An O atom (bonded to 2 In and 1 Ga; 3.70 Å from the defect) at an O vacancy holding one H (charge +1; as H on metal; the missing O was bonded to 2 In and 2 Ga; nearest metals Ga at 1.9 Å, Ga at 2.4 Å, In at 2.4 Å, In at 2.8 Å and In at 3.4 Å) in amorphous oxide with a metal composition of In:Ga:Zn = 2:3:1 was studied in r²SCAN (remark: not checked against measurements; a learned potential made the glass; without the cell's charged background, about 0.2 eV higher per unit of positive charge; with the core hole its sign may differ), where its initial-state O 1s binding-energy shift (relative to its element's mean in the defect-free film) equals 0.09 eV and its initial-state O 1s binding-energy shift (relative to the same atom without the defect) equals 0.11 eV.